Computed values

Compound, Symmetry, Method, Remark, Result
hexagonal Co(10-11)/BeSiN₂(010) Schottky contact, -, r²SCAN+rVV10 with HSE06 band edges, this method failed a lab check: a barrier's change between two metals on one substrate, n-SBH 3.57 eV; p-SBH 2.94 eV
cubic GaN(110) on top of Sr₂Ta₂O₇(010), -, r²SCAN+rVV10 with HSE06 band edges, -, VBO (GaN relative to Sr₂Ta₂O₇) 1.51 eV; CBO (GaN relative to Sr₂Ta₂O₇) 0.152 eV
film of RbAgO(110) on CaWO₄(001), -, r²SCAN+rVV10, -, interfacial work of separation 0.420 J m-2; shortest nearest-neighbour distance across the interface 2.37 angstrom; interface dipole -2.04 eV
Pm-3m HoMg(110) on I-42d AgInTe2(110), -, r²SCAN+rVV10, -, shortest nearest-neighbour distance across the interface 2.79 angstrom; interface dipole -0.568 eV
film of CaSb₂O₆(10-12) on tetragonal ZrO₂(001), -, r²SCAN+rVV10, -, interfacial work of separation 1.39 J m-2; shortest nearest-neighbour distance across the interface 2.04 angstrom; interface dipole 0.360 eV
amorphous ZrO₂/SbTi interface, -, r²SCAN with HSE06 band edges, a learned potential made the glass; doubtful, p-SBH 4.01 eV
monoclinic Cd₂Sn₂As₃N, C2, DFT-r2SCAN, -, ρ 5.95 g/cm3; decomposition energy (negative if stable) 108 meV per atom; cohesive energy (E_coh) 2.81 eV atom⁻¹; total density of states (TDOS) at E_F 0.00 per eV per atom
P6/mmm YCo5(0001) on P-3m1 BaMg2Bi2(0001), -, r²SCAN+rVV10, this method failed a lab check: work of separation, interfacial work of separation 2.53 J m-2
"AlP(111)B on top of YOF(0001), coincidence cell 2", -, r²SCAN+rVV10 with HSE06 band edges, -, VBO (AlP relative to YOF) 2.40 eV; CBO (AlP relative to YOF) -2.00 eV
CuAu₃(100)/ZnAl₂Te₄(100) Schottky contact, -, r²SCAN+rVV10 with HSE06 band edges, this method failed a lab check: a barrier's change between two metals on one substrate, n-SBH 1.30 eV; p-SBH 0.897 eV
CdTe(110) on top of Ca₂PI(10-14), -, r²SCAN+rVV10 with HSE06 band edges, -, VBO (CdTe relative to Ca₂PI) 0.0946 eV; CBO (CdTe relative to Ca₂PI) -0.939 eV
Fm-3m TiC(100) on P-4m2 InGaSb2(112) [zincblende (110)], -, r²SCAN+rVV10, this method failed a lab check: work of separation, interfacial work of separation 0.885 J m-2